Q: What does r2SCAN+rVV10 give for B1 lutetium monotelluride?
A: The width of the transparency window above the lowest plasmon is 0.00 eV, the width of the photon-energy range with indefinite permittivity is 0.00 eV, the chroma in the L*a*b* color space is 39, the L* is 70, the a* (redness/greenness) is -2 and the CIE 1976 colour parameter b* is 39.

Q: What does r2SCAN+rVV10 give for dititanium trioxide (Ti₂O₃) in No. 71?
A: The width of the transparency window above the lowest plasmon is 1.92 eV, the width of the photon-energy range with indefinite permittivity is 0.74 eV, the chroma in the L*a*b* color space is 18, the L* is 75, the a* (redness/greenness) is -6 and the CIE 1976 colour parameter b* is 17.